DFT results

Q: What does r2SCAN with half a core hole give for an O atom (of a hydroxyl; neighbours Zn at 1.97 Å (which has 4 O), Zn at 2.07 Å (4 O), Zn at 2.08 Å (4 O); H at 0.973 Å; 0.97 Å from the defect) at interstitial H (charge +1; as a hydroxyl; nearest metals Zn at 2.5 Å, Zn at 2.5 Å, Zn at 2.5 Å, Zn at 2.8 Å and Zn at 2.8 Å) in amorphous ternary oxide containing gallium and zinc in a mole ratio of 1 to 2 (remark: such values missed their lab check; a learned potential made the glass)?
A: The oxygen K-edge absorption threshold shift ΔE relative to the same atom in the absence of the defect is 2.59 eV and the O K-edge XAS centroid shift vs. the same atom in the defect-free structure is 1.24 eV.

Task: estimate the HSE06 ΔSCF on r2SCAN+rVV10 geometries result for a C atom (in C3H9Si; bonded to 3 H and Si; one of 2 alike) of reacted SiMe3Cl (split into C3H9Si (on Cu and O) and Cl (on Cu)) on clean (111)-oriented Cu$_2$O surface (coverage 0.81 per nm²) (remark: its lab check passed, but had no case like this; another termination may be more stable; the surface is metastable, as it has a lower form; includes a rearrangement of the slab; other products may be lower).
Answer: E$_B$(C 1s) (adsorbate-free surface E$_{vac}$ = 0, calibrated to one experimental line) 289.18 eV

Task: estimate the PBEsol + Kubo-Greenwood result for Nb randomly substituted for Ta in Ta (Im$\bar{3}$m, No. 229) (25.0 per 100 lattice sites, atoms at rest, averaged over directions) (remark: spin-orbit coupling, which is left out, would probably raise it).
Answer: ρ$_{res}$ 2.5 micro-ohm cm and specific residual resistivity of the defects ρ$_0$/c 0.10 μΩ cm per % of sites

Task: estimate the HSE06 (relaxed in HSE06) + transition-state theory with r2SCAN prefactors result for an O vacancy filled by one H in amorphous In-Ga-Zn oxide, In:Ga:Zn atomic ratio 2:1:2 (mean over sites) (remark: a learned potential made the glass; not checked against measurements).
Answer: log10 of the hop rate (s⁻¹) for the lowest-barrier H jump between metal atoms, charge state +1, 400 °C 0.2

Task: estimate the HSE06-D3//r2SCAN+rVV10 result for adsorbed NO on clean GaAs(110) (coverage 0.74 per nm², intact) (remark: the same calculation in r2SCAN+rVV10 missed its lab check).
Answer: adsorption energy (negative if bound) -0.33 eV

Task: estimate the rev-vdW-DF2 result for the band of the N-H stretch of hydrogen-bonded NH2 bonded to Hf and Si (the higher in wavenumber of 2 such; one mode per cell) at the reacting site before the step N-HfCl2(NH2)* + NH3 → N-HfCl(NH2)2* + HCl (earlier: HfCl4 binds at N-H and loses Cl as HCl, then NH3 replaces the grafted group's Cl with NH2, releasing HCl) on β-phase Si$_3$N$_4$ (0001) surface with areal densities of 6.0 NH$_2$/nm² and 6.0 NH/nm² (1.5 nm² cell).
Answer: bond length averaged over the stretching bonds 1.033 angstrom

Q: What does r²SCAN give for Sn migration by the vacancy mechanism in V2N (P-31m) (on V's site, paired with a vacancy of V, rich limits set by the pure elements or spontaneous vacancies, ignoring other compounds) (remark: this method missed its lab check; diffusion in real samples may be far faster)?
A: The Q with thermal equilibrium vacancies (V-rich limit) is 4.94 eV and the Q with thermal equilibrium vacancies (N-rich limit) is 3.30 eV.

Task: estimate the r²SCAN result for the C_Ga substitutional defect near the Si$_3$N$_4$/GaN interface, polar-face model (0.5 Å into the GaN from interface 1, the Ga face, (0001), of GaN against Si3N4) (remark: one site in one model; one charge is only metastable; includes a wider rearrangement of the stack; the same calculation in HSE06 missed its lab check).
Answer: trap energy E$_T$ − E$_V$ for the -1/-2 transition, with respect to the GaN valence band 3.36 eV, trap energy E$_T$ − E$_V$ for the -1/-3 transition, with respect to the GaN valence band 3.37 eV and trap energy E$_T$ − E$_V$ for the -2/-3 transition, with respect to the GaN valence band 3.38 eV

Q: What does r2SCAN ΔSCF on r2SCAN+rVV10 geometries give for a C atom (in C6H17N2OZr; bonded to 3 H and N; one of 2 alike) of the adsorbed product of the step O-Zr(NEtMe)3* + H2O → O-Zr(NEtMe)2(OH)* + HNEtMe (earlier: Zr(NEtMe)4 binds at O-H and loses NEtMe as HNEtMe) on hydroxylated hexagonal La2O3(0001), with 10.0 OH per nm² (coverage 0.83 per nm²) (remark: not checked against measurements; one of several forms of this termination; the surface is metastable, as it has a lower form; the product may have lower forms; a little less sure, as it converged slowly)?
A: The core-electron binding-energy shift, C 1s, relative to C bonded to 3 H and N in Zr(NEtMe)4 gas, averaged over 4 such sites is -1.52 eV and the final-state (screening) part of the C 1s shift (relative to C bonded to 3 H and N in gaseous Zr(NEtMe)4, a mean over 4 such atoms) is -0.60 eV.

Q: What does r2SCAN on HSE06 geometries give for Mn on Ga's site next to interstitial H in wurtzite GaN (P63mc) (charge 0, spin 5/2, about C3v symmetry, nucleus: Ga with 4 N at 1.94 to 1.99 Å, 4.46 Å from the atom with the most spin)?
A: The nuclear quadrupole coupling constant (NQCC) of gallium-69 is 9.93 MHz and the atomic spin population (Voronoi partitioning) is 0.015 electrons.

Task: estimate the r2SCAN molecular dynamics result for the recoil ejection of SiF3 from the surface of H-passivated Si(100)-2×1 (one H on every dimer atom) after an uptake of 5.1 HF/nm² (kick along the outward normal to the group SiF3 as a whole, which has 1 Si-Si bond to the surface and whose Si lies 1.48 Å below the highest atom, 1.18 nm² cell at 0 K, one trajectory after a recoil of 5.412 eV).
Answer: largest substrate-atom displacement u$_{max}$ at the instant the emitted SiF$_3$ gets clear 1.78 angstrom

Q: What does RPBE//rev-vdW-DF2 give for the reaction HCOOH* → CHOH* + O* on Ir(111) precovered with 1.9 (MeCp) per nm² (1.61 nm² cell) (remark: any barrier to entering the layer is left out)?
A: The E$_{TS}$ − E(gas-phase reactant) is 1.22 eV.